DFT results

1. beta-rhenium dioxide, wavelength: 1550, thickness: 10: r²SCAN CIELAB red–green component -5, b* 1, CIELAB chroma 6, planar-surface α$_{s}$ 59 %, visible light transmittance of a film 10 nm thick 33 %, hyperbolic window width ΔE 0.00 eV